First-principles data

crystal	space group	system	method	remark	result
hexagonal KZnP	#194	(11-20) surface, film 8.1 angstroms in thickness	r2SCAN	-	ionization potential 3.90 eV
tetragonal BaPd2Sb2	#129	(1 0 0) surface, film 4.7 angstroms in thickness	r2SCAN	-	mean NN distance 2.734 angstrom; film thickness measured between the outermost atomic centers 2.926 angstrom; shortest interatomic distance d_min 2.627 angstrom
tetragonal Pd4In3Al	#123	(1 1 0) surface, film 11.1 angstroms in thickness	HSE06	doubtful: it includes the strain energy of another functional's geometry	surface formation energy 0.97 J m⁻²
orthorhombic Sc4Li2Al3Ga	#38	-	r²SCAN+rVV10	-	ΔHf -0.32 eV atom⁻¹
tetragonal PtCuGa4	#123	(1 0 1) surface, film 6.7 angstroms in thickness	SevenNet-l3i5 (machine-learned potential)	-	surface formation energy 0.65 J m⁻²
Pd2PtNi5	Cmmm	-	PBEsol+DMFT	-	largest long-lived d-shell local moment in the paramagnetic state 0.462 μ_B; instantaneous d-shell moment (maximum over sites) 1.054 μ_B; QP mass enhancement 2.276
Heusler YPd2Sn	-	(1 1 0) surface, film 4.7 angstroms in thickness	r2SCAN	-	mean NN distance 2.758 angstrom; film thickness measured between the outermost atomic centers 2.649 angstrom; shortest interatomic distance d_min 2.756 angstrom
monoclinic NbSi2C3	#8	boron incorporated on the carbon sublattice (BC) (next to 2 Nb and 2 Si), on 1 of 15 sublattice sites	r²SCAN+SOC	-	substitution energy E_sub 0.53 eV
hexagonal InGaSeTe	#186	zinc incorporated on the indium sublattice (ZnIn), on 1 of 8 sublattice sites	SCAN+rVV10	doubtful: the moment doesn't fit the electron count, so bands are partly filled on this k-mesh	net spin magnetic moment per cell 0.555 μ_B; highest spin magnetic moment among all atomic sites 0.032 μ_B
monoclinic LaPdCuSn2	#11	(1 0 0) surface, film 9.1 angstroms in thickness	PBEsol	-	theoretical band gap 0.00 eV
tetragonal V3Mo2Pd	#123	-	PBEsol	-	lowest q = 0 optical phonon frequency ν_opt (minus sign if imaginary) 81.21 cm⁻¹
RuRhAl2	Fm-3m	(110) surface, 10.5 Å film	MVS	doubtful	D(E) averaged from about 0.2 eV below to about 0.2 eV above EF 0.402 states/eV per atom
monoclinic Hf2VSe3Te3	#8	-	r²SCAN+D3(BJ)	-	theoretical band gap 0.00 eV
CaSn2Te3	-	film with its surfaces parallel to the (001) planes, ~13 Å thick ({110} of the parent cubic lattice)	optB88-vdW	-	E_vac − E_CBM 4.66 eV
orthorhombic CaAg4P2	#65	neutral silver monovacancy (VAg) (12-fold site), 35-atom simulation cell	HSE06	-	D(E) averaged from about 0.4 eV below to about 0.4 eV above EF 0.193 states/eV per atom
tetragonal Ba3Nb2S7	#139	-	AM05	-	D(E) averaged from about 0.4 eV below to about 0.4 eV above EF 0.271 states/eV per atom
tetragonal Sc3Pt2In	#123	(1 0 1) surface, film 12.6 angstroms in thickness	r²SCAN+SOC	-	D(E) averaged from about 0.2 eV below to about 0.2 eV above EF 0.547 states/eV per atom
rhombohedral Y3Zr3TaN8	#166	-	r2SCAN	-	unit-cell parameter a 6.517 angstrom; unit cell dimension c 16.55 angstrom
orthorhombic Au8Ag3Ga2	#65	neutral silver-on-gold antisite (AgAu) (9-fold site), 26-atom cell, μi = μi(pure element)	SG4	doubtful: it includes the strain energy of another functional's geometry	ΔEf 0.21 eV
rhombohedral Co5NiCu	#160	(11-20) surface, film 4.9 angstroms in thickness	PET-OMat-S (machine-learned potential)	-	surface formation energy 2.33 J m⁻²
monoclinic MgZrAu6	#12	neutral gold monovacancy (VAu) (next to 8 Au, 2 Mg and 2 Zr), 32-atom simulation cell	PBEsol	-	D(E) averaged from about 0.4 eV below to about 0.4 eV above EF 0.389 states/eV per atom
orthorhombic TiPdP	#62	(0 0 1) surface, film 7.3 angstroms in thickness	HSE06	-	electron work function 3.72 eV
hexagonal Sr2Au3Ga6	#189	(10-10) surface, film 20.3 angstroms in thickness	r2SCAN	-	mean NN distance 2.688 angstrom; film thickness measured between the outermost atomic centers 18.36 angstrom; shortest interatomic distance d_min 2.487 angstrom
tetragonal ZnIn2Se4	#111	-	PET-OMat-S (machine-learned potential)	-	Voigt–Reuss–Hill shear modulus 18.17 GPa; Hill-averaged Young's modulus 46.28 GPa; C11 48.76 GPa; C12 26.43 GPa; C13 27.32 GPa; C33 47.07 GPa